When a pair of neutral Si and Pt atoms in vacuum (CM-frame energies, classical scattering off the repulsive wall of the lowest electronic state found) is calculated with scalar-relativistic ωB97M-V (remark: not checked against measurements), the diffusion cross section at 100 eV is 3.91 Å², the diffusion cross section at 300 eV is 2.48 Å², the diffusion cross section at 1000 eV is 1.31 Å² and the diffusion cross section at 3000 eV is 0.664 Å².
When a pair of neutral Nb and Xe atoms in vacuum (CM-frame energies, classical scattering off the repulsive wall of the lowest electronic state found) is calculated with scalar-relativistic PBE0 (remark: not checked against measurements), the diffusion cross section at 100 eV is 5.88 Å², the diffusion cross section at 300 eV is 3.62 Å², the diffusion cross section at 1000 eV is 1.94 Å² and the diffusion cross section at 3000 eV is 1.04 Å².